First-principles data

optB88-vdW run on ordered Zr0.5Ti0.5O2(001) (P21212), 11.4 Å film finished: surface energy = 2.58 J/m2
PBE run on TiNbGe2 (Cmmm), (010) surface, 7.0 Å film (remark: doubtful: it includes the strain energy of another functional's geometry) finished: surface energy = 1.07 J/m2
PBEsol run on ordered W0.5Mo0.5N(11-20) (P3m1), 4.4 Å film finished: surface energy = 1.62 J/m2
PBE run on PdSi2Ti(010) (P21/m), 5.3 Å film (remark: doubtful: it includes the strain energy of another functional's geometry) finished: surface energy = 1.33 J/m2
PBE run on CuO (cupric oxide) (P42/mmc), (101) facet, 5.1 Å film finished: surface energy = 0.46 J/m2
PBEsol run on anticotunnite sodium sulphide(001), 12.5 Å film finished: surface energy = 0.41 J/m2
LDA run on marcasite-type iron diselenide(100), 7.1 Å film (remark: doubtful: it includes the strain energy of another functional's geometry) finished: surface energy = 1.88 J/m2
r²SCAN run on ordered In0.8Ga0.2P(11-20) (R3m), 6.2 Å film (remark: doubtful: it includes the strain energy of another functional's geometry) finished: surface energy = 0.76 J/m2